DFT results

- hydroxylated monoclinic ZrO$_2$ ($\bar{1}$11) surface with a bridging OH density of 4.5 nm⁻², reaction hexyne → C6H10* (in which its C bonds to the surface's O; hexyne = 3-hexyne), 1.33 nm² cell: r2SCAN+rVV10 transition-state Bader charge of the reacting Zr atom 2.63 e, transition-state Bader charge of the reacting O atom -1.24 e
- single-silanol-terminated (101) surface of α-cristobalite SiO$_2$ with a hydroxyl density of 4.9 nm⁻², etch step (*O)3Zr(OH) + HCl(g) → (*O)3ZrCl + H2O(g) (HCl replacing OH; Zr in place of the reacting Si atom), 1.63 nm² cell: r2SCAN+rVV10 (remark: the saddle covers only a later part of the step; the saddle may be that of another motion; charges from the smooth valence density) transition-state Bader charge q of the reacting zirconium atom 2.59 e, transition-state Bader charge q of the reacting oxygen atom -1.34 e, transition-state Bader charge q of the reacting chlorine atom -0.68 e, transition-state Bader charge q of the reacting hydrogen atom 0.68 e
- bare Cu(111), reaction Zr(NMe2)4 → Zr(NMe2)3* + NMe2* (Zr(NMe2)4 = tetrakis(dimethylamido)zirconium) at a full inhibitor layer of acetic acid (bound by AcOH → C2H3O2* + ½ H2; 6.7 per nm²), less one molecule per cell,, 1.48 nm² cell: r2SCAN+rVV10 (remark: the inhibitors move aside, over an unknown barrier) transition-state Bader charge of the reacting Zr atom 2.53 e, transition-state Bader charge of the reacting N atom -1.06 e
- (100) crystal plane of beta-phase ZrF$_4$, as a surface, ligand transfer F* + Hhfac → hfac* + HF, which hands hfac to a top Zr atom (originally bonded to 6 F), 1.54 nm² cell: r2SCAN+rVV10 transition-state Bader charge of the reacting Zr atom 2.90 e, transition-state Bader charge of the reacting F atom -0.71 e, transition-state Bader charge of the reacting H atom 0.69 e
- amorphous InGaZnO4 with 6.9 OH per nm², reaction O-Zr(NMe2)3* + H2O → O-Zr(NMe2)2(OH)* + HNMe2 (co-reactant's ligand exchange; following O-H* + Zr(NMe2)4 → O-Zr(NMe2)3* + HNMe2; the grafted Zr is bonded to one O and one OH of the surface), 1.16 nm² cell: r2SCAN+rVV10 (remark: one patch of a glass that a learned potential made) transition-state Bader charge of the reacting Zr atom 2.54 e, transition-state Bader charge of the reacting N atom -1.26 e, transition-state Bader charge of the reacting O atom -1.24 e, transition-state Bader charge of the reacting H atom 0.56 e
- bare W(110), reaction ZrCp(NMe2)3 → Zr(C5H5)(NMe2)2* + NMe2* (ZrCp(NMe2)3 = (cyclopentadienyl)tris(dimethylamido)zirconium), 1.13 nm² cell: r2SCAN+rVV10 (remark: crowded by its periodic images) transition-state Bader charge of the reacting Zr atom 1.93 e, transition-state Bader charge of the reacting N atom -1.21 e